Simulation summary

At the r²SCAN level, Ca2PuO6 in Pnnm, orthorhombic shows an electrons per atom (filled shells, Pu 6d) of 1.7, a band centre from the valence band top (filled shells, Pu 6d) of -3.38 eV, an electrons per atom (filled shells, Pu 5f) of 4.7, a band centre from the valence band top (filled shells, Pu 5f) of -2.18 eV, an electrons per atom (filled shells, O 2p) of 4.7 and a band centre from the valence band top (filled shells, O 2p) of -2.02 eV.
At the r²SCAN level, Hf2NbGe in P4/mmm, tetragonal shows a plasma frequency of 4.13 eV, a rms Fermi velocity of 4.07 ×10⁵ m/s, a resistivity times mean free path of 12.4 ×10⁻¹⁶ Ω m², a lowest plasma frequency of 3.77 eV, a highest plasma frequency of 4.30 eV and a resistivity times mean free path along best axis of 11.1 ×10⁻¹⁶ Ω m².
At the r2SCAN+rVV10 level, K3NbSe4 in Pnma, orthorhombic shows an electron mass (along a) of 1.7 m_e, an electron mass (along c) of 2.4 m_e and an electron mass (along b) of 3.4 m_e.
At the r²SCAN level, Ba3ZnRu2O9 in P63/mmc shows a mean Bader charge (Ba) of 1.62 e, a mean Bader charge (Zn) of 1.44 e, a mean Bader charge (Ru) of 2.01 e and a mean Bader charge (O) of -1.15 e.